CaGa4O7 (C2/c), neutral Ga vacancy (site 1 of 2), 24-atom cell by DFT-LDA -> computed widest gap near the Fermi level 1.914 eV, computed gap between filled and empty levels 0.069 eV
CuPt (P4/mmm), (110) surface, 9.8 Å film by DFT (PBE) -> work function 5.2 eV
Y2ScAlO6 (R-3) by DFT (PBEsol) -> computed smallest direct gap 4.422 eV
W2MoN3 (P-6m2), Sb on the W site (SbW), 1-in-8 replacement by DFT (PBEsol) -> density of states within about 0.4 eV of the Fermi level 0.317 states/eV per atom
η-AuSn4 (Ccce), (001) surface, 6.7 Å slab by DFT (PBE) -> mean distance to the nearest neighbour 2.737 Å, distance between the film's outermost nuclei 4.896 Å, shortest distance between two atoms 2.722 Å
NbSeTe (P63mc), sheet, 5 layers by PBE+D3(BJ) (remark: doubtful) -> work function 5.0 eV
PMN (P-3m1) by DFT (PBE) -> density 7.992 g/cm³, mean distance to the nearest neighbour 2.132 Å, lattice constant a 5.751 Å, lattice constant c 7.078 Å, mean distance from Pb to its 12 nearest neighbours 2.883 Å [measured: Pb3MgNb2O9 (Pm-3m): density 8.02 g/cm³]
PbSnS2 (Amm2) by HSE06@PBE -> computed band gap 1.0 eV [measured: PbSnS2 (Pnma): optical gap 1.05 eV]